Calculated properties

[PBEsol] cubic ScAl3 (No. 221), randomly distributed substitutional W on Al sites, Al-site fraction 8%, overall site fraction 5.8/100: typical W–W NN distance = 3.04 Å, typical nearest-neighbor distance from W to Sc = 2.87 Å, typical nearest-neighbor distance from W to Al = 2.76 Å, typical Sc–Sc NN distance = 4.04 Å, typical nearest-neighbor distance from Sc to Al = 2.85 Å, typical Al–Al NN distance = 2.83 Å